Simulation summary

NaGaW2O8 [C2/c], temperature: 900, bands: hse06, carriers: electrons, doping: 19
functional: strained cells' levels (r2SCAN, without spin-orbit coupling)
electron deformation potential: 1.5 eV

Ba3Hf2O7 [I4/mmm]
functional: strained cells' levels (r2SCAN, without spin-orbit coupling)
electron deformation potential: 2.5 eV

CaGeTe2 [R-3m, #166], temperature: 300, bands: hse06, carriers: electrons, doping: 19
functional: strained cells' levels (r2SCAN, without spin-orbit coupling)
electron deformation potential: 3.3 eV

ordered CdTe0.2S0.8 [I-4, #82], temperature: 600, bands: hse06, carriers: electrons, doping: 19
functional: strained cells' levels (r2SCAN, without spin-orbit coupling)
electron deformation potential: 4.1 eV

Ag2ZnIn2S5 [Cm]
functional: strained cells' levels (r2SCAN, without spin-orbit coupling)
electron deformation potential: 4.5 eV

ordered GeSe0.75S0.25 [P-1, #2]
functional: strained cells' levels (r2SCAN, without spin-orbit coupling)
electron deformation potential: 4.7 eV

ordered GaSb0.5P0.5 [I-42d, #122]
functional: strained cells' levels (r2SCAN, without spin-orbit coupling)
electron deformation potential: 5.0 eV

ordered MoTe0.5Se1.5 [P3m1, #156]
functional: strained cells' levels (r2SCAN, without spin-orbit coupling)
electron deformation potential: 2.8 eV

AgIn3P2Te2 [P-4m2]
functional: strained cells' levels (r2SCAN, without spin-orbit coupling)
electron deformation potential: 5.6 eV

alpha-Mg2V2O7 [P21/c]
functional: strained cells' levels (r2SCAN, without spin-orbit coupling)
electron deformation potential: 0.3 eV

Ga4GeSb2Se [I-4, #82], temperature: 600, bands: hse06, carriers: electrons, doping: 19
functional: strained cells' levels (r2SCAN, without spin-orbit coupling)
electron deformation potential: 6.0 eV

CsInI2 [R-3m, #166], temperature: 600, bands: hse06, carriers: electrons, doping: 19
functional: strained cells' levels (r2SCAN, without spin-orbit coupling)
electron deformation potential: 1.5 eV

Ag2ZnGeTe4 [I-4, #82]
functional: strained cells' levels (r2SCAN, without spin-orbit coupling)
electron deformation potential: 4.4 eV

AgZnInS3 [Cm, #8]
functional: strained cells' levels (r2SCAN, without spin-orbit coupling)
electron deformation potential: 4.8 eV

Bi3W2AsO12 [P1, #1]
functional: strained cells' levels (r2SCAN, without spin-orbit coupling)
electron deformation potential: 3.0 eV

ZnAl2GeN4 [Pmn2_1, #31], temperature: 300, bands: hse06, carriers: electrons, doping: 19
functional: strained cells' levels (r2SCAN, without spin-orbit coupling)
electron deformation potential: 6.2 eV

Ba3CeTe7 [Imm2, #44]
functional: strained cells' levels (r2SCAN, without spin-orbit coupling)
electron deformation potential: 2.7 eV

Tl2CdSnTe4 [I-42m, #121]
functional: strained cells' levels (r2SCAN, without spin-orbit coupling)
electron deformation potential: 1.0 eV

tristrontium diphosphide [I-42d, #122]
functional: strained cells' levels (r2SCAN, without spin-orbit coupling)
electron deformation potential: 3.6 eV

Ca2P2Se6 [P21/c], temperature: 300, bands: hse06, carriers: electrons, doping: 19
functional: strained cells' levels (r2SCAN, without spin-orbit coupling)
electron deformation potential: 0.8 eV

Tl2GeSe3 [P-1]
functional: strained cells' levels (r2SCAN, without spin-orbit coupling)
electron deformation potential: 0.9 eV

InAl2P3 [Cc, #9]
functional: strained cells' levels (r2SCAN, without spin-orbit coupling)
electron deformation potential: 2.9 eV

barium diuranate [I4_1/amd, #141]
functional: strained cells' levels (r2SCAN, without spin-orbit coupling)
electron deformation potential: 0.4 eV

imiterite (Ag2HgS2) [P21/c]
functional: strained cells' levels (r2SCAN, without spin-orbit coupling)
electron deformation potential: 4.5 eV